W3Se2Te4 (space group P3m1), +0.8% uniaxial strain along [1-100] by rev-vdW-DF2 -> hole conductivity effective mass (directional harmonic mean) 0.660 mₑ, strain energy 0.659 meV/atom, applied uniaxial stress (σ > 0 for tension) 1.109 GPa
caesium cyanide (space group Pmmn) by vdW-DF3-opt1 -> lowest q = 0 optical phonon frequency ν$_{opt}$ (minus sign if imaginary) 20.77 cm⁻¹
Co$_7$W (space group Fm-3m), (001)-plane biaxial strain: +2% by LDA -> strain energy 6.967 meV/atom, average in-plane stress (tensile positive) 5.569 GPa
InGa2AlSb4 (space group Fmm2) by r²SCAN -> energy at which optical absorption first reaches 10 per micrometre 1.661 eV, reflectance (589 nm) 42.55 %, refractive index at 589 nm 4.273, imaginary part of the refractive index at 589 nm 1.395, refractive index at 193 nm 0.780, imaginary part of the refractive index at 193 nm 2.236
ZrSn$_3$S$_3$Se$_5$ (space group Cm) by HSE06+D3(BJ) -> calculated bandgap 0.62 eV
GaNiSc$_2$O$_6$ (space group R3) by r²SCAN -> heat of formation -2.65 eV/atom
Au$_3$Mn$_2$ (space group I4/mmm) by PBEsol -> lattice parameter a 3.313 angstrom, ρ 14.65 g/cm³, ⟨d$_{NN}$⟩ 2.714 angstrom, min. Mn–1NN distance 2.698 angstrom, maximum first-shell Mn–neighbour separation r$_{max}$ 3.313 angstrom
gray As (space group R-3m) by rVV10 -> near-Fermi-level density of states (DOS, window half-width ≈ 0.2 eV) 0.120 states/eV per atom
SnInNiPd (space group P4mm), -1.2% strain applied along the [001] axis by vdW-DF2 -> volume per atom 21.1 A^3/atom
Pd$_{12}$Pt$_3$Fe (space group P4/mmm), under 10 GPa by EAM (force field) -> volume per atom 13.9 A^3/atom
In$_2$CaSb (space group P4/mmm), under 3 GPa by r²SCAN (remark: doubtful: the k-mesh, or the interpolation on it, may be too coarse) -> lattice parameter a 4.482 angstrom, c lattice constant 5.036 angstrom, ⟨d$_{NN}$⟩ 3.169 angstrom, min. In–1NN distance 3.169 angstrom, maximum first-shell In–neighbour separation r$_{max}$ 3.371 angstrom
InAuCoSb (space group Pmn2$_1$) by r²SCAN -> near-Fermi-level density of states (DOS, window half-width ≈ 0.4 eV) 0.548 states/eV per atom